We ran r²SCAN+rVV10 on Cr(CO)6 adsorbed at the fluorinated (0001) face of α-Al2O3, 15.3 bridging F per square nanometre (adsorbed without dissociation, 0.73/nm²) and found that its minimum non-bonding separation of adsorbate O from surface Al is 3.37 angstrom.